First-principles data

compound  space group  case  method  remark  surface energy [J/m²]
fluorite-type CoSi2  Fm-3m  (111) surface, 9.2 Å film  RPBE  doubtful: it includes the strain energy of another functional's geometry  1.3
Ag2CeAs2(11-20) surface  P-3m1  d_slab = 4.4 Å  PET-OMat-S (machine-learned potential)  -  0.7